DFT results

formula & space group & theory & calculated density [g cm⁻³] & E_coh per atom [eV per atom] & DOS at E_F [per eV per atom] \\
\hline
WGdB3 & P21/m, no. 11 & r²SCAN & 10.70 & 6.67 & 0.22 \\